Computed values

Formula & Space group & Theory & Bulk modulus [GPa] \\
\hline
La$_4$CoInSb & Cmcm, No. 63 & r²SCAN & 52 \\
La$_8$Zn$_2$Ge & C2/m, No. 12 & r²SCAN & 34 \\
LaNiAl$_4$Ge$_2$ & R$\bar{3}$m, No. 166 & r²SCAN & 90 \\
NbMoRu & P4/nmm & r²SCAN & 238 \\